Calculated properties

Calculations on an In atom (bonded to 4 O; 3.58 Å from the defect) at an O vacancy holding one H (charge +1; as H on metal; the missing O was bonded to 1 In, 1 Ga and 2 Zn; nearest metals Zn at 2.1 Å, Ga at 2.1 Å, In at 2.1 Å, Zn at 2.3 Å and Zn at 3.3 Å) in a-InGaZnO₄ with LAK on r²SCAN geometries (remark: such values missed their lab check, which had only other elements; a learned potential made the glass) yield a ¹¹⁵In quadrupole coupling C_Q (eQV_zz/h) of -279 MHz.